Computed values

formula; symmetry; case; functional; remark; θ_min at the As core [°]; maximum bond angle at the As core [°]; (ΔV/V_bulk)_min of the atomic Voronoi cells at the As core [%]; maximum Voronoi volumetric strain of an atom at the As core, relative to bulk [%]
BAs (boron arsenide); F-43m; 90° partial dislocation of Shockley type, Burgers vector 1/6⟨112⟩, line along ⟨110⟩, glide plane (111), core structure: glide set, with the double-period reconstruction, dipole array with cores 17 Å apart; r²SCAN; not checked against measurements; 94; 134; -6.0; 12.9